| Compound | Case | Method | Remark | Result |
|---|---|---|---|---|
| Ir_2 adsorbed on pristine rutile TiO₂(110) | best structure from the search, no reaction with the substrate | rev-vdW-DF2 | the same calculation in r2SCAN+rVV10 missed its lab check; depends on the slab's thickness | energy released per atom when isolated adatoms aggregate into the cluster (positive if exothermic) 1.33 eV; E_(N−1) + E1 − EN (adsorbed clusters and isolated adatom) 2.66 eV; formation energy per atom with respect to bulk metal 3.55 eV; Eb/n relative to isolated gas-phase atoms (positive = bound) 4.16 eV |
| 2-atom Ir nucleus on low-cristobalite SiO₂(101) carrying 4.9 Si-H surface species per nm² | lowest-energy configuration found, surface reaction allowed | HSE06+D3(BJ)//r2SCAN+rVV10 | the same calculation in r2SCAN+rVV10 missed its lab check; may include a change of the surface itself; it reacts with the surface, and a lower structure may well be missing | energy released per atom when isolated adatoms aggregate into the cluster (positive if exothermic) 1.05 eV |